Calculated properties

formula & symmetry & system & method & remark & result \\
\hline
rutile (TiO$_2$) & - & $\mathrm{Ca_{Ti}}$ defect & hybrid DFT (HSE06) & - & distance from the Ca atom to its nearest neighbour, O (charge 0) 2.12 Å; displacement of the Ca atom from the lattice site (charge 0) 0.41 Å; distance from the Ca atom to its nearest neighbour, O (charge -2) 2.18 Å; displacement of the Ca atom from the lattice site (charge -2) 0.01 Å \\
Zn$_2$SnO$_4$ & P4$_1$22, tetragonal & $\mathrm{Ca_{Sn}}$ defect & DD-RSH-CAM & - & distance from the Ca atom to its nearest neighbour, O (charge -1) 2.19 Å; displacement of the Ca atom from the lattice site (charge -1) 0.05 Å; distance from the Ca atom to its nearest neighbour, O (charge -2) 2.21 Å; displacement of the Ca atom from the lattice site (charge -2) 0.07 Å \\
α-quartz SiO$_2$ & - & $\mathrm{Ca_{Si}}$ defect & DFT (r2SCAN) & this charge state isn't settled & distance from the Ca atom to its nearest neighbour, O (charge +4) 2.28 Å; displacement of the Ca atom from the lattice site (charge +4) 2.36 Å; distance from the Ca atom to its nearest neighbour, O (charge +3) 2.13 Å; displacement of the Ca atom from the lattice site (charge +3) 2.15 Å; distance from the Ca atom to its nearest neighbour, O (charge +1) 2.21 Å; displacement of the Ca atom from the lattice site (charge +1) 1.74 Å \\
ZnInGaO$_4$ & R3m, rhombohedral & $\mathrm{Ca_{Zn}}$ defect & DD-RSH-CAM & this charge state isn't settled & distance from the Ca atom to its nearest neighbour, O (charge +2) 2.11 Å; displacement of the Ca atom from the lattice site (charge +2) 0.56 Å; distance from the Ca atom to its nearest neighbour, O (charge 0) 2.16 Å; displacement of the Ca atom from the lattice site (charge 0) 0.01 Å \\
monoclinic ZrO2 & P21/c & Ca on Zr's site & DD-RSH-CAM & this charge state isn't settled & distance from the Ca atom to its nearest neighbour, O (charge -2) 2.21 Å; displacement of the Ca atom from the lattice site (charge -2) 0.07 Å \\